## interstitial Y atom in hydrogenated amorphous carbon (a-C:H) containing 36 at.% H, charge +1, mean over cells
DD-PBE0 on r2SCAN geometries results
remark: not checked against measurements; the glass is a bond-switching model; may be too low, as a lower state was found; a lower path may be missing; an electronic state is unsure
migration barrier over 10 Å from the lowest-energy site: 2.86 eV

## GaAs, vacancy-sulfur pair (v_Ga–S_As), net spin 1 μB at charge -1 and 0 μB at charge -2
HISS results
ΔQ (-1/-2): 4.01 amu^½ Å
largest single-atom relaxation between charge states -1 and -2: 0.32 Å

## SiCl₄(ads) → SiCl₃(ads) + Cl(ads) on Si-terminated RhSi(011), MnP structure with axes b < a < c, at an F precoverage of 10.1 nm⁻², 1.58 nm² cell
RPBE//rev-vdW-DF2 results
remark: the surface itself rearranges; the layer rearranges into a lower form than its reference; the layer has a lower arrangement that the search missed; the saddle has no imaginary mode on a rigid slab; counts from the reactant's rearranged layer; the top may be too high, as its layer is in a higher form than the reactant's; may include a further rebuilding of the surface; the saddle is mainly another motion than the bond's breaking; the reactant is unbound in this method, so this means little
forward activation barrier from the adsorbed reactant: 2.54 eV

## amorphous oxide of In and Ga in the atomic ratio 1:1, O atom (neighbours Ga at 1.89 Å (which has 4 O), Ga at 1.93 Å (4 O), Ga at 1.94 Å (4 O); 2.34 Å from the defect) at an O vacancy (charge 0; the missing O was bonded to 2 In and 2 Ga; nearest metals In at 2.0 Å, Ga at 2.0 Å, Ga at 2.4 Å, In at 2.9 Å and In at 3.4 Å)
r2SCAN with a full core hole results
remark: such values missed their lab check; a learned potential made the glass
change in oxygen K-edge X-ray absorption onset energy from that of the same atom without the defect: -0.13 eV
O K-edge NEXAFS centroid shift referenced to the same atom without the defect: -0.58 eV

## hydroxylated (1̄11) surface of monoclinic HfO₂ with 2.3 terminal OH/nm² and 2.3 bridging OH/nm², band of the scissor of CH2 bonded to two C (one mode per cell) at the reacting site after the step O-H* + Ru(EtCp)(dmpd) → O-Ru(EtCp)* + Hdmpd (dmpd = 2,4-dimethylpentadienyl), 1.3 nm² cell
rev-vdW-DF2 results
remark: not checked against measurements; the product may have lower forms
per-cell infrared absorption intensity for light polarized normal to the surface: 1.0 km/mol

## GaN(0001) with three F for every four top Ga atoms, ligand transfer F* + SiCl2(CH3)2 → Cl* + SiFCl(CH3)2, which hands Cl to a top Ga atom (originally bonded to 3 N and 3 F), 1.40 nm² cell
ωB97M-V//r2SCAN+rVV10 results
remark: not checked against measurements; other bonds change too; the polar slab has an unscreened field
adsorption energy E_ads prior to reaction, with negative values for exothermic adsorption: -1.36 eV
overall reaction energy, separated reactants to separated products: -0.82 eV
reaction energy with products still adsorbed, relative to the separated reactants: -2.19 eV
desorption energy of the gaseous reaction product: 1.38 eV

## PbZr₀.₅Ti₀.₅O₃(001) thin-film capacitor (polar tetragonal P4mm phase) with Ni-terminated NiAl(001) electrodes at zero bias (short circuit), 16 cation planes thick, ending in (Zr,Ti)O2 below and PbO above, ordered alloy, CsCl-type NiAl strained to fit the film, abrupt single-domain model, polarized away from the top interface, at the interface that the polarization points toward
r2SCAN+rVV10 results
remark: not checked against measurements
distance between the film's outermost cation plane and the first electrode plane: 1.76 Å
interface-plane rumpling on the electrode side: 0.00 Å
Bader charge per unit area of the electrode half nearer the interface: -0.46 e/nm²
Bader atomic charge averaged over the film's outermost O atoms: -1.25 e
maximum O–cation rumpling at the film's termination (positive for O outward): -0.24 Å

## gas-phase formation of WBr₄I and AlBrI₂ from WBr₅ and AlI₃ via ligand exchange
collision-limit rate theory on r2SCAN-D4//ωB97X-D3(BJ) results
remark: not checked against measurements; no saddle was found, and the real rate may be far lower; strong spin-orbit coupling is left out
upper bound on log10(k∞/cm³ molecule⁻¹ s⁻¹) at 100 °C: -9.9
upper bound on log10(k∞/cm³ molecule⁻¹ s⁻¹) at 200 °C: -9.8
upper bound on log10(k∞/cm³ molecule⁻¹ s⁻¹) at 300 °C: -9.8
upper bound on log10(k∞/cm³ molecule⁻¹ s⁻¹) at 400 °C: -9.7

## PtF₆ + SiH₄ reaction PtF₆(g) + 5/2 SiH₄(g) → PtSi(s) + 3/2 SiF₄(g) + 5 H₂(g)
CCSD(T) with measured sublimation enthalpies and rev-vdW-DF2's formation energy of the solid results
heat of reaction at 298 K (ΔH): -21.37 eV

## CH₃OH adsorbed on Mo(110) with an O precoverage of 6.2 nm⁻², 1.12 nm² cell
optB88-vdW//rev-vdW-DF2 results
remark: the same calculation in rev-vdW-DF2 missed its lab check on clean surfaces
adsorbate binding energy (negative = attractive): -0.97 eV
adsorption energy relative to that on the clean surface (positive = destabilized): -0.10 eV

## (101) surface of α-cristobalite SiO₂ with a single-silanol density of 4.9 nm⁻², S atom (in C2H7NSSb; bonded to H and Sb) of the adsorbed product of the step O-Sb(NMe2)2* + H2S → O-Sb(NMe2)(SH)* + HNMe2 (earlier: Sb(NMe2)3 binds at O-H and loses NMe2 as HNMe2), coverage 0.61 per nm²
PBEsol ΔSCF on r2SCAN+rVV10 geometries results
remark: not checked against measurements; the product may have lower forms; less sure, as electrons probably drifted into a level that the hole pulls down
shift in S 2p3/2 core ionisation energy relative to sulfur attached to 2 H in H₂S gas: -1.64 eV

## TaN [P6̄2m], Ar bound to the N vacancy
PBEsol on rescaled r2SCAN geometries results
remark: not checked against measurements; the small cell strains the interstitial, raising its energy
base-10 logarithm of the number of vacancies per host atom needed to bind half of the argon atoms at 100 °C: -28.4
base-10 logarithm of the number of vacancies per host atom needed to bind half of the argon atoms at 400 °C: -16.0
base-10 logarithm of the number of vacancies per host atom needed to bind half of the argon atoms at 800 °C: -10.3

## amorphous HfO₂ film on a monolayer of MoS₂, O atom (bonded to 3 Hf at 2.07 to 2.24 Å; 0.0 Å from the defect's centre; 1.5 Å into the amorphous HfO2 from the interface) at an O dangling bond (backed by three Hf) (charge -1; 1.5 Å into the amorphous HfO2 from the interface) in a stack
HSE06 ΔSCF on HSE06+D3(BJ) geometries results
remark: atoms' shifts narrowly missed their lab check; one small model of the interface
O 1s core-level shift relative to the same atom in the defect-free structure: -2.46 eV

## Ga interstitial in a-Ta₇₅Si₂₅, relaxed from the largest voids, mean over sites
RPBE on r2SCAN geometries results
remark: the same calculation in r2SCAN missed its lab check; a learned potential made the glass; some hops don't start from their lowest state; some hops end in hardly any well; single hops understate the barrier to diffusion
min Em (single hop): 0.74 eV
solution energy at the easiest hop's saddle against bulk Ga: 1.71 eV

## 2×2 Si(111) (adatoms plus rest atoms), clean, etch step NF3(g) → F (on 1 Si) + NF2 (on 1 Si) (NF3 breaking its N-F bond), 1.54 nm² cell
transition-state theory on rev-vdW-DF2//r2SCAN+rVV10 results
remark: not checked against measurements
log10 of the rate per vacant site in s⁻¹ for barrier crossing from the gas phase, 1 Torr and 25 °C: 1.3
log10 of the rate per vacant site in s⁻¹ for barrier crossing from the gas phase, 1 Torr and 250 °C: 1.9
log10 of the rate per vacant site in s⁻¹ for barrier crossing from the gas phase, 1 Torr and 600 °C: 2.4
log10 of the surface reaction rate constant in s⁻¹ at 25 °C, from the adsorbed state: 8.7
log10 of the surface reaction rate constant in s⁻¹ at 250 °C, from the adsorbed state: 10.1

## the reaction Si2H6* → 2 SiH3* on Ni/Si-terminated NiSi(111) precovered with 6.9 Cl per nm², 1.16 nm² cell
RPBE//rev-vdW-DF2 results
remark: the surface itself rearranges; the layer rearranges into a higher form than its reference, and a lower one may exist; only an estimate, as no saddle converged
reverse barrier height, Eb,rev, from products at infinite separation on the surface: 1.78 eV
apparent activation barrier, referenced to the gas-phase reactant: 2.23 eV